compound	symmetry	system	method	remark	result
CrPt₅ intermetallic	P4/mmm, #123	-	GGA-PBEsol	-	lowest optical phonon at the zone centre (negative if imaginary) 52.67 cm⁻¹
LaRuSn3	I4mm	(100) surface, 7.1 Å film	HSE	doubtful: it includes the strain energy of another functional's geometry	surface energy 1.04 J/m2
ScInTe₃ (scandium indium telluride)	Cmc2₁, #36	sheet, 1 layer	HSE	-	electron effective mass 0.29 m_e
Zr4NiCu	I422	(100) surface, 6.5 Å film	HISS	-	work function 3.14 eV
HfZrS₃Te	P2/m, #10	neutral Hf vacancy (12-fold site), 24-atom cell	HSE06+D3(BJ)	-	calculated gap between filled and empty levels 0.000 eV
Y3PS2	P-3m1	-	GGA-PBEsol	-	bulk modulus 99 GPa
MnSnSe₄ (manganese tin selenide)	C2/m, #12	sheet, 1 layer	rVV10	-	work function 5.68 eV
CsNaPH	P3m1, #156	Ca-on-Na substitution, 1 in 9	DD-r²SCANH	doubtful: the result may have an error that comes from the set-up or the analysis	largest spin moment on one atom 0.058 μB
Ge₄Se₇O	P1, #1	-	r²SCAN	-	volume 26.9 Å³/atom
HfTi₅Co₄Li₆ intermetallic	Amm2, #38	-	r²SCAN	-	density 4.832 g/cm³; mean distance to the nearest neighbour 2.493 Å; lattice constant a 5.801 Å; lattice constant b 11.97 Å; lattice constant c 6.882 Å; mean distance from Hf to its 12 nearest neighbours 2.815 Å
BaIrZnIn intermetallic	R3m, #160	neutral Ba self-interstitial, 32-atom cell, from the pure elements	MACE-MPA-0 (machine-learned potential)	-	formation energy 1.26 eV
TiMoFe intermetallic	Imma, #74	-	r²SCAN	-	volume 14.4 Å³/atom